Computed values

Within the Bethe-Salpeter equation for an X-ray absorption spectrum (on r2SCAN's bands), Ga3N2O2F11 (space group C2/c) (element: N) is found to have a BSE absorption cross-section at the first N K-edge peak of 17.54 Mb. Within the Bethe-Salpeter equation for an X-ray absorption spectrum (on r2SCAN's bands), AlF6NOZn (space group P3, #143) is found to have a BSE absorption cross-section at the first N K-edge peak of 17.19 Mb.